DFT results

Ag1 Au2 Zn2 [C2/m]
functional: r2SCAN meta-GGA
states at the Fermi level: 0.23 per eV per atom

O2 Pd1 Rh1 [R3̄m]
functional: r2SCAN meta-GGA
absorption of a small sphere in water (400 to 700 nm): 16 μm²/μm³
absorption of a small sphere in water (700 to 1350 nm): 7.5 μm²/μm³

MnFe [Pmma]
functional: r2SCAN meta-GGA
volume: 13 Å³/atom

Bi1 La4 Se1 Te2 [P2/m]
functional: r²SCAN+rVV10
plasma frequency: 3.14 eV
rms Fermi velocity: 4.95 ×10⁵ m/s
resistivity times mean free path: 26.0 ×10⁻¹⁶ Ω m²
lowest plasma frequency: 2.80 eV
highest plasma frequency: 3.36 eV
resistivity times mean free path along best axis: 22.9 ×10⁻¹⁶ Ω m²